DFT results

Crystal	Symmetry	System	Method	N(E) within ~0.4 eV of E<sub>F</sub> [states/eV per atom]
rhombohedral MgLaPd<sub>4</sub>In<sub>2</sub>	R-3m	lead substitutional on magnesium, 1 of 4 replaced	DFT-r2SCAN	0.473